Compound; Symmetry; System; Theory; Remark; Result
thermal ALD of Ru on Ru(0001) from Ru(EtCp)(dmpd), then O2, then NH3; -; doses: 10 Pa for 2 s then 100 Pa for 10 s then 100 Pa for 10 s, with 5 s purges, dmpd: 2,4-dimethylpentadienyl; a mean-field microkinetic model on rev-vdW-DF2 (worse than guessing on published processes); "this model missed its lab check; the model has no sink for the precursor's carbon, so any that stays limits growth; self-limited growth, with solid RuO2 favoured"; net GPC (Ru, 300 °C) 1.4 atoms/nm²
the gas-phase reaction Cu(nacnac)(CO) → Cu(nacnac) + CO; -; nacnac: N,N'-dimethyl-2,4-pentanediiminato; CCSD(T)//PBE0-D3(BJ); -; BDE_298 126.0 kJ/mol
one Au atom on free-standing pristine monolayer h-BN, at 4% biaxial tension; -; where it lands; r2SCAN+rVV10; -; "electrons lost by Au according to Bader charge analysis -0.12 e; Hirshfeld moment on Au 0.80 Bohr magnetons; total spin moment of the cell 1 Bohr magnetons; minimum Au–N distance 2.35 angstrom"
t-phase (P42/nmc) Hf0.75Zr0.25O2 with an uncompensated O-vacancy concentration of 1.56% of O sites; -; 0 GPa, Hf24Zr8O63 quasirandom supercell, single configuration; PBEsol; not checked against measurements; "min(a_pc, b_pc, c_pc) 5.049 angstrom; second-longest pseudocubic lattice parameter 5.049 angstrom; largest of the three pseudocubic cell lengths 5.166 angstrom"
monoclinic (P21/c) Hf0.5Zr0.5O2 with Cd on 6.25% of the cation sites and compensating vacancies on 3.12% of the O sites; -; stress-free, one quasi-random Hf15Zr15Cd2O62 cell; r2SCAN+rVV10; -; "one third of the trace of the static dielectric tensor at fixed strain 18.0; lowest principal clamped static permittivity ε^S 15.1; middle eigenvalue of the static dielectric tensor at fixed strain 19.0; maximum principal value of the clamped static dielectric tensor (constant strain) 20.0"
the aqueous reaction H6F2O4Si4 (SMILES F[Si]1(F)O[SiH2]O[SiH2]O[SiH2]O1) + H2O → SiF2(OH)(OSiH2OSiH2OSiH2OH); -; undissociated molecules at 1 mol/L in pure water, no explicit solvent; ωB97M-V/C-PCM//B3LYP-D4; checked against only a few measurements; reaction free energy at 25 °C 27.1 kJ/mol
bare CoSi2(111), ending in a Si-Co-Si trilayer; -; "surface Co atom (bonded to 7 Si, and to Sn of the adsorbate; 0.4 Å below the adsorbate-free surface's top heavy atom) beside reacted Sn(NMe2)4 (split into C6H18N3Sn (on Co and Si) and C2H6N (on Si)), coverage 0.91 per nm²"; RPBE ΔSCF on r2SCAN+rVV10 geometries; "its lab check passed, but had no case like this; its calibration, in a metal, may not carry over; other products may be lower"; Co 2p3/2 binding energy (referenced to the Fermi level, calibrated to one measured line) 778.39 eV
SiH3OC(CH3)(CHC(CH3)(O))* → SiH2OC(CH3)(CHC(CH3)(O))* + H* on Rh(211); -; -; harmonic transition-state theory on RPBE//rev-vdW-DF2; "it probably has a faster way to split; the saddle is mainly another motion than the bond's breaking"; "log10(k_rev/s⁻¹) at 300 °C, per site at unit coverages -2.5; log10 of the reaction probability per gas-surface collision at 300 °C -1.7"
GaN (gallium mononitride); -; defect pair of boron substituting for gallium and fluorine substituting for nitrogen, charge 0, atom: B with 1 F at 1.44 Å and 3 N at 1.61 Å, part of the defect; PBEsol ΔSCF on r2SCAN geometries; such values missed their lab check, which had only other elements; B 1s binding energy minus that of boron substituting for gallium in charge state 0 0.30 eV
the reaction CHCHCCHO* → CHCHCCH* + O* on Cu(111); -; -; optB88-vdW//rev-vdW-DF2; the same calculation in rev-vdW-DF2 missed its lab check; forward activation barrier from the adsorbed reactant 1.92 eV
polar orthorhombic (Pca21) HfO2 with Cd on 6.25% of the cation sites and compensating vacancies on 3.12% of the O sites; -; stress-free, one quasi-random Hf30Cd2O62 cell, uniform polarization reversal with oxygen crossing the cation planes, through Pbcm; LDA; "the same calculation in r2SCAN+rVV10 missed its lab check; real films switch at far lower fields"; "intrinsic switching field from the maximum slope of the energy path, forward 20.5 MV/cm; E_c,int from the path's maximum slope, backward direction 20.3 MV/cm"
amorphous In-Ga-Zn oxide (In:Ga:Zn = 3:1:1); -; "Zn atom (bonded to 4 O; 3.09 Å from the defect) at interstitial H (charge -1; as a hydroxyl; nearest metals In at 2.5 Å, Zn at 2.7 Å, In at 2.7 Å, In at 2.8 Å and Zn at 3.1 Å)"; LAK on r2SCAN geometries; "such values missed their lab check; a learned potential made the glass; it may ionize in a larger cell; metals trap two of the electrons, and in HSE06 such forms are almost never as stable as charge +1"; ⁶⁷Zn quadrupole coupling constant (C_Q) 24.1 MHz
amorphous SiO2 with 4.1 OH per nm²; -; reaction O-H* + SiH3Cl → O-SiH2Cl* + H2, 1.45 nm² cell, gas at 10 Pa; transition-state theory on optB88-vdW//r2SCAN+rVV10; "r2SCAN+rVV10 missed its lab check on sticking probabilities; one patch of a glass that a learned potential made; the slab has a lower form; with estimated vibrations"; log10[k(250 °C)/s⁻¹] for the adsorbed precursor state reacting -0.6
InGaZnO4 in the amorphous state; -; "In atom (bonded to 4 O and 1 H; to 5 O without the defect; 1.97 Å from the defect) at an O vacancy holding one H (charge -1; as H on metal; the missing O was bonded to 1 In and 2 Zn; nearest metals Zn at 1.9 Å, In at 2.2 Å, Zn at 2.4 Å, Ga at 3.0 Å and Zn at 3.5 Å)"; r2SCAN; "such values missed their lab check, which had only other elements; a learned potential made the glass; metals trap two of the electrons, and in HSE06 such forms are almost never as stable as charge +1"; "¹¹⁵In nuclear quadrupole coupling constant (C_Q) -163 MHz; asymmetry parameter η of the electric field gradient tensor 0.63"
wurtzite GaN with Zn on 8.33% of the cation sites and Hf on 8.33% of the cation sites; -; (0001) film at -2% biaxial strain, one quasi-random Ga40Zn4Hf4N48 cell; LDA; the same calculation in r2SCAN+rVV10 missed its lab check; "high-frequency dielectric constant perpendicular to the c axis 5.91; ε_zz^∞ (z ∥ c) 6.29"
Al2O3 in the amorphous state; -; reaction Al-O + HBr → Al-Br + H-O of one molecule with one Al-O bond, attack on the Al of one AlO4 unit, at a 1.72 Å bond selected for a low-lying product, leaving O shared by 3 Al at 127° and 148° to that bond; r2SCAN+rVV10; "a learned potential made the glass; other bonds change too; the molecule falls apart with no barrier; the attacked bond doesn't fully break"; ZPVE contribution to the reaction energy ΔE_r (w.r.t. the gas-phase reactant and guest-free glass) 0.17 eV
hydroxyl-terminated hexagonal La2O3(0001) with a surface OH density of 10.0 nm⁻²; -; "reaction O-Hf(C5H5)(NMe2)2* + H2O → O-Hf(C5H5)(NMe2)(OH)* + HNMe2 (co-reactant's ligand exchange; following O-H* + HfCp(NMe2)3 → O-Hf(C5H5)(NMe2)2* + HNMe2; the grafted Hf is bonded to one O and one OH of the surface), in-plane supercell area 1.20 nm²"; r2SCAN+rVV10; not checked against measurements; "reactant adsorption energy (negative if bound) -0.84 eV; E_rxn with the gaseous product still adsorbed, relative to the separated reactants -0.63 eV"
gaseous Ir(CO)(PH3); -; name: carbonyl(phosphine)iridium; CCSD(T)//ωB97X-D3(BJ); "not checked against measurements; includes a large, rough spin-orbit shift"; "adiabatic ionization energy (AIE) 7.60 eV; EA_v 0.95 eV; adiabatic electron affinity 1.32 eV"
gaseous SiMe(SH); -; name: methyl(sulfanyl)silicon; ωB97M-V//ωB97X-D3(BJ); -; "Si 3p contribution to the orbital occupied by the extra electron at the optimized anion geometry 85 %; S 3p contribution to the orbital occupied by the extra electron at the optimized anion geometry 9 %; rms radius of the added electron's orbital at the anion equilibrium geometry 2.1 angstrom"
amorphous Si3N4 with 4.3 NH2 and 4.3 NH per nm²; -; "surface N atom (bonded to 2 H and Si; accepting an H bond from N, donating an H bond to N; 1.0 Å below the surface's top heavy atom; one of 5 alike)"; PBEsol ΔSCF on r2SCAN+rVV10 geometries; "its lab check passed, but had no case like this; one small patch, and a learned potential made the glass; the surface is metastable, as it has a lower form"; "N 1s XPS binding energy on the vacuum scale with single-line experimental calibration 402.52 eV; N 1s core-level shift with respect to the substrate line 1.36 eV"
amorphous mixed oxide of indium, gallium and zinc in the atomic proportions 1:3:2; -; "Ga atom (bonded to 4 O; 3.59 Å from the defect) at interstitial H (charge -1; as H on metal; nearest metals Ga at 1.6 Å, Zn at 1.8 Å, Ga at 3.0 Å, Ga at 3.3 Å and Zn at 3.4 Å)"; HSE06 on r2SCAN geometries; "such values missed their lab check; a learned potential made the glass; usually not the lowest form at this charge"; ⁷¹Ga quadrupole coupling C_Q (eQV_zz/h) -20.6 MHz
CoSi; P213; Co on Si's site; r2SCAN + dilute-defect thermodynamics with r2SCAN vibrations; "not checked against measurements; the vibrations' electronic state is unsure"; "log10 of the equilibrium defect concentration per lattice site at 400 °C in the stoichiometric crystal -8.0; log10 of the equilibrium defect concentration per lattice site at 400 °C with 0.2 at.% excess Co -2.7; log10 of the equilibrium defect concentration per lattice site at 400 °C with 0.2 at.% excess Si -18.5"
substitutional defect Ru_Hf in an unsupported 1T-HfS2 sheet one monolayer thick; -; -; r2SCAN+rVV10; not checked against measurements; formation energy when neutral (from hcp Ru and hcp Hf) 5.27 eV
clean Ta-terminated θ-TaN(0001) surface with an adsorbed Cu_5 cluster; -; lowest-energy isomer identified, without surface reaction; PBEsol; "the same calculation in r2SCAN+rVV10 missed its lab check; a larger cell may hold a lower, longer shape"; "average adatom–adatom binding energy per atom of the cluster, isolated-adatom reference (positive = attractive) 0.23 eV; energy cost of splitting off one atom as an isolated adatom 0.34 eV; formation energy per atom relative to the bulk metal -0.24 eV; cohesive energy per atom of the adsorbed cluster, including its bonding to the surface, vs. free atoms (positive = bound) 4.31 eV; fragmentation energy into adsorbed clusters of 3 and 2 atoms 0.51 eV"
loss of one F atom from adsorbed AlF2 to the W(110) surface, leaving AlF* and F*; -; -; harmonic transition-state theory on optB88-vdW//rev-vdW-DF2; the same calculation in rev-vdW-DF2 missed its lab check on barriers; "log10 of the forward rate constant in s⁻¹ at 200 °C 7.4; log10 of the forward rate constant in s⁻¹ at 300 °C 8.3; log10 of the forward rate constant in s⁻¹ at 400 °C 9.0; log10(k_rev/s⁻¹) at 300 °C, per site at unit coverages 10.5"
Al7N8Sc; Cm; gallium substituting for aluminum, ordered alloy, 2a site coordinated by 4 N at an average distance of 1.91 Å, under the growth conditions most favorable for this defect, Δμ_Ga = 0 eV and Δμ_Al = -1.96 eV relative to the elemental phases; r2SCAN with HSE06 band edges; "the host itself is unstable; the chemical potentials are unsure; not checked against measurements"; "formation energy in the 0 charge state with the Fermi level at the valence band maximum -0.01 eV; formation energy in the -1 charge state with the Fermi level at the valence band maximum 5.57 eV; formation energy in the -2 charge state with the Fermi level at the valence band maximum 11.02 eV; formation energy with the Fermi level at midgap -0.01 eV"
amorphous mixed oxide of indium, gallium and zinc in the atomic proportions 2:1:1; -; "O atom (bonded to 2 In, 1 Ga and 1 Zn; 3.32 Å from the defect) at an O vacancy holding one H (charge +1; as H on metal; the missing O was bonded to 1 In and 2 Ga; nearest metals Ga at 1.8 Å, In at 2.0 Å, Ga at 2.7 Å, Zn at 3.2 Å and In at 3.3 Å)"; r2SCAN; "not checked against measurements; a learned potential made the glass; without the cell's charged background, about 0.2 eV higher per unit of positive charge; with the core hole its sign may differ"; "ΔE_B(O 1s, initial state) with respect to the pristine-film O average -0.02 eV; initial-state O 1s core-level shift (CLS) from the same atom's binding energy in the pristine structure 0.09 eV"
adlayer of atomic Ti on Si/Ti-terminated C54-TiSi2(131) (axes a < b < c); -; slab cell with a surface area of 1.11 nm²; rev-vdW-DF2; "the surface itself rearranges; lies above a mixture of thinner and denser layers in rev-vdW-DF2; the program warned about an electronic state"; "work function at a coverage of 5.4 per nm² 3.52 eV; average Bader charge per adsorbate at a coverage of 5.4 nm⁻² 0.55 e; work function at a coverage of 7.2 per nm² 3.79 eV; average Bader charge per adsorbate at a coverage of 7.2 nm⁻² 0.47 e"
β-Ga2O3; C2/m; Fe on Ga's site, charge 0, spin 5/2, on the Ga site with 6 O at a mean 2.00 Å, about Cs symmetry, nucleus: Ga with 4 O at 1.83 to 1.86 Å, 3.34 Å from the atom with the most spin, mean of 2 alike; PBEsol on HSE06 geometries; the isotropic part lacks core polarization; "A_iso(⁶⁹Ga) 7.32 MHz; Ga-69 dipolar hyperfine constant A_dip (A∥ = A_iso + 2A_dip) 0.84 MHz"
Ir (iridium); Fm-3m; exchange of a solute Pt atom with a neighboring Ir vacancy, jump vector (0, 0.5, 0.5) in fractional coordinates, jump length 2.72 Å; PBEsol + a wind-force scattering model; "the same calculation in r2SCAN missed its lab check; the calculated sign isn't robust; its sign is often wrong in transition metals"; electron-wind parameter K = ρZ_wind for I ∥ jump vector, counted negative when the wind drives the atom along the electron flow -1 micro-ohm cm
diamond (100) surface, initially bare with (2×1) symmetric dimers, with 2.0 × 10¹⁴ F atoms/cm² adsorbed; -; 1.01 nm² slab cell; r2SCAN+rVV10; "from a provisional projection; r2SCAN+rVV10's magnetism here may be an artefact"; "baseline mean ICOHP per surviving C–C back bond, prior to modification, surface C that goes on to bond 1 added F -12.84 eV; avg. ICOHP (C–C back bonds, intact), after modification, surface C bound to 1 added F -10.38 eV"
monoclinic HfO2; P21/c; C on O's site next to interstitial H, on the O site with 3 Hf neighbours at a mean 2.08 Å, net spin 0 μB at charge +1 and 1 μB at charge 0; HISS; "it has rearranged away from the named sites; one charge is never the lowest (negative U); this method missed its lab check"; "(+/0) level relative to the valence band maximum 3.69 eV; (+/0) level's depth below the conduction band minimum 2.88 eV"